Computed values

[HSE06 ΔSCF on r2SCAN geometries] amorphous InGaZnO4 with a low mass density of 4.75 g cm⁻³, O atom (neighbours In at 2.01 Å (which has 5 O), In at 2.09 Å (6 O), In at 2.11 Å (6 O)), defect-free, melt-quenched sample 6 (remark: not checked against measurements; a learned potential made the glass): O 1s chemical shift in binding energy, referenced to the average of all O sites in the defect-free film = -0.11 eV